Calculations on CdLa2Cl8 (C2/m, monoclinic) with r2SCAN+rVV10 yield an average Bader charge of La of 2.11 e, an average Bader charge of Cd of 1.23 e and an average Bader charge of Cl of -0.68 e.

With r²SCAN, we obtain for Ga2ZnY2 (P4/mbm, tetragonal) an average Bader charge of Y of 1.52 e, an average Bader charge of Zn of -0.65 e and an average Bader charge of Ga of -1.20 e.